Computed values

Within r2SCAN, RuFeSc in Imma, No. 74 is found to have a density of states at the Fermi energy of 0.63 per eV per atom.

Within r²SCAN+U, CrGaAg2O4 in P-3m1, No. 164 is found to have a shear modulus G of 48.2 GPa, an elastic modulus (E) of 132 GPa, a Poisson ratio (ν) of 0.36, a density of 6.96 g cm⁻³, a bulk modulus (K) of 156 GPa and a universal anisotropy factor A_U of 6.5.

Mg3PdCu2 in P-3m1 was studied in r2SCAN, where its ρλ product along the least favorable axis equals 9.47 ×10⁻¹⁶ Ω m².

Pd5YSi in P4/mmm, No. 123 was studied in r2SCAN, where its CIE 1976 lightness equals 80, its CIELAB a* equals -3, its b* (CIELAB color) equals 1 and its CIELAB chroma equals 3.

TlN2H6Br in C2/c, No. 15 was studied in r²SCAN+rVV10, where its mean atomic volume equals 13.4 Å³/atom.

Ni2TeSe in Cm was studied in r2SCAN, where its mean atomic volume equals 20.2 Å³/atom.

RaLiBS3 in P21/c, No. 14 was studied in r2SCAN, where its principal component of the electric field gradient at the lithium site equals -0.042 ×10²¹ V/m², its η of the EFG at Li equals 0.31, its magnitude of the Li quadrupole coupling constant equals 0.041 MHz, its Li NQR frequency ν_NQR (highest line) equals 0.021 MHz, its principal component of the electric field gradient at the radium site equals 4.91 ×10²¹ V/m² and its η of the EFG at Ra equals 0.78.

Zn4Ni3Mn in Immm, No. 71 was studied in r2SCAN, where its mean atomic volume equals 12.2 Å³/atom.

AlPd4Mn3 in I4/mmm, No. 139 was studied in r2SCAN, where its unscreened intraband plasma energy equals 3.99 eV, its plasmonic figure of merit −ε′/ε″ at 633 nm equals 0.04, its solar absorptance α_s (opaque) equals 41 %, its visible light transmission (VLT) through a 10 nm film equals 21 %, its spectral extent of optical hyperbolicity equals 0.00 eV and its ⟨ε_2^inter⟩ (800–2500 nm) equals 37.

Rb3Ac2UTe6 in C2/m was studied in r²SCAN+rVV10, where its U 5f orbital occupancy per atom equals 3.2, its normalized first moment of the occupied U 5f projected density of states about the VBM equals -0.09 eV, its Te 5s orbital occupancy per atom equals 1.7, its normalized first moment of the occupied Te 5s projected density of states about the VBM equals -10.85 eV, its Te 5p orbital occupancy per atom equals 4.7 and its normalized first moment of the occupied Te 5p projected density of states about the VBM equals -2.51 eV.

Cr3InMn2Se8 in R-3m, No. 166 was studied in r2SCAN, where its electron effective mass m* equals 0.32 m₀.

Ni8Al in I4/mmm was studied in r2SCAN, where its CIE 1976 lightness equals 85, its CIELAB a* equals -1, its b* (CIELAB color) equals 3 and its CIELAB chroma equals 3.

Within r²SCAN+U, Mn2LaSr2O7 in I4/mmm, No. 139 is found to have a mean Bader effective charge Q_B of Sr of 1.59 e, a mean Bader effective charge Q_B of La of 2.17 e, a mean Bader effective charge Q_B of Mn of 1.89 e and a mean Bader effective charge Q_B of O of -1.31 e.

Within HSE06, Fe2HPO3F2 in Pnma, No. 62 is found to have a calculated electronic band gap of 4.07 eV.

Y4SnCBi in Cmcm was studied in r2SCAN, where its imaginary part of the interband dielectric function at 3 eV equals 11 and its imaginary part of the interband dielectric function at 5 eV equals 9.0.

C2H6CsNO4S2 in P21/c was studied in r²SCAN+rVV10, where its density-of-states mass of conduction electrons equals 0.56 m₀, its conduction band effective density of states N_c at 300 K equals 1e+19 per cm³, its energy of the next conduction band above the lowest one equals 0.57 eV, its m_h* equals 7.1 m₀, its hole density-of-states effective mass equals 8.9 m₀ and its hole effective density of states (Nv) at 300 K equals 6.7e+20 per cm³.

ZnPtMg2Ba in I4mm, No. 107 was studied in r2SCAN, where its ρλ product along the least favorable axis equals 18.9 ×10⁻¹⁶ Ω m².

MgLiGe in Pmmn, No. 59 was studied in r2SCAN, where its reflectance at 450 nm equals 55 %, its reflectance at 550 nm equals 43 %, its reflectance at 633 nm equals 51 % and its reflectance at 650 nm equals 52 %.

ZnPdBaGe2 in I-4m2, No. 119 was studied in r2SCAN, where its CIE 1976 lightness equals 75, its CIELAB a* equals 0.00, its b* (CIELAB color) equals -3 and its CIELAB chroma equals 3.

La2Mn3Ge5 in Ibam was studied in r2SCAN, where its mean atomic volume equals 19.6 Å³/atom.

Within r2SCAN, IrPb2O6 in Pnnm, No. 58 is found to have a calculated electronic band gap of 0.00 eV.

Within r2SCAN, CaNi2Zn5 in Immm is found to have a shear modulus G of 27.9 GPa, an elastic modulus (E) of 73.8 GPa, a Poisson ratio (ν) of 0.32, a density of 6.28 g cm⁻³, a bulk modulus (K) of 67.4 GPa and a universal anisotropy factor A_U of 0.54.

TiSn6F16 in C2/c was studied in r²SCAN+rVV10 shifted to the HSE06 gap, where its static refractive index n(0) equals 1.80, its electronic contribution to the dielectric constant equals 3.25, its index of refraction n for 589 nm light equals 1.85, its optical birefringence (λ → ∞) equals 0.040, its double refraction for 589 nm light equals 0.049 and its Abbe number (ν_d) equals 23.

Y3PdO in Cmcm was studied in r2SCAN, where its spectral extent of optical hyperbolicity equals 0.00 eV and its ⟨ε_2^inter⟩ (800–2500 nm) equals 27.

KBaPdH3 in P63/mmc was studied in r²SCAN + spin-orbit coupling, where its spin-orbit-induced spin splitting in the valence band equals 0.00 meV, its α (VB spin splitting) equals 0.00 eV Å, its spin-orbit-induced spin splitting in the conduction band equals 0.00 meV and its k-linear conduction-band spin-splitting coefficient equals 0.00 eV Å.

Within r²SCAN+rVV10, CsRb2Tl3Br6 in C2/m is found to have a calculated minimum direct band gap of 3.56 eV and a calculated E_gap with SO coupling of 3.23 eV.

Within r²SCAN+rVV10 shifted to the HSE06 gap, Y3CeK3Se8 in R-3m, No. 166 is found to have a n(E ⊥ c) at 589 nm of 2.61 and an index of refraction along c at a wavelength of 589 nm of 2.26.

Within r2SCAN, In2ZnAu8 in Immm, No. 71 is found to have an Au 5d orbital occupancy per atom of 9.7, a band center ε_5d − E_F of occupied Au states of -4.62 eV, a Zn 3d orbital occupancy per atom of 10, a band center ε_3d − E_F of occupied Zn states of -7.79 eV, an In 5s orbital occupancy per atom of 1.4 and a band center ε_5s − E_F of occupied In states of -5.95 eV.

Mn2PbRb3Br9 in P-3m1, No. 164 was studied in r²SCAN+U+rVV10, where its mean atomic volume equals 33.3 Å³/atom.

InZnSc in P63/mmc, No. 194 was studied in r2SCAN, where its ρλ product along the least favorable axis equals 18.0 ×10⁻¹⁶ Ω m².

ThPu2C2 in R-3m was studied in r2SCAN, where its net magnetic moment μ equals 0.00 μB/atom.

GaTa4Te4S4 in F-43m was studied in r²SCAN+rVV10, where its density equals 7.49 g cm⁻³.